Simulation summary

Q: What does HSE06 on r2SCAN+rVV10 geometries give for an unsupported 8-cation-layer (101) slab cleaved from ferroelectric o-ZrO2 (Pca21) (ε_biaxial = +3%, bare slab, polar axis ∥ [001]) (remark: not checked against measurements)?
A: The relative energy of the identically strained bulk counterpart (unstrained monoclinic P21/c bulk taken as zero) is 126.2 meV per cation.

Q: What does HSE06 on r2SCAN+rVV10 geometries give for an unsupported 6-cation-layer (001) slab cleaved from ferroelectric o-Hf0.5Zr0.5O2 (Pca21) (polar axis c, Hf and Zr in alternate planes, at -1.5% biaxial strain, bare, faces named by its polarization as cut) (remark: not checked against measurements)?
A: The relative energy of the identically strained bulk counterpart (unstrained monoclinic P21/c bulk taken as zero) is 89.3 meV per cation.

Q: What does one-shot HSE06 on r2SCAN+rVV10 orbitals and geometries give for a cubic HfO2 (111) slab model (space group P-43m, 5 cation layers, no substrate) (at +1.5% biaxial strain, bare, held to its symmetry) (remark: not checked against measurements)?
A: The relative energy of the identically strained bulk counterpart (unstrained monoclinic P21/c bulk taken as zero) is 196.1 meV per cation.